DFT results

crystal, case, method, remark, ⁷¹Ga C_Q [MHz]
amorphous InGaZnO₄ (a-InGaZnO₄), "Ga atom (bonded to 4 O; to 5 O without the defect; 2.29 Å from the defect) at an O vacancy holding one H (charge +1; as H on metal; the missing O was bonded to 1 In, 1 Ga and 1 Zn; nearest metals In at 1.9 Å, Ga at 2.3 Å, Zn at 2.4 Å, In at 2.8 Å and In at 3.4 Å)", HSE06 on r2SCAN geometries, such values missed their lab check; a learned potential made the glass, 28.6